Within PBE+D3(BJ), monoclinic BiSb$_{3}$S$_{2}$Te$_{4}$ (Cm) (-0.8% uniaxial strain along [100]) is found to have a volume of 29.0 Å³ per atom.